DFT results

Formula	Case	Theory	Remark	Largest Cl–Sn–O bond angle [degrees]
gaseous SnCl3(OtBu)⁺	doublet, cation of: (tert-butoxo)trichlorotin	ωB97X-D3(BJ)	the ion is at best metastable	105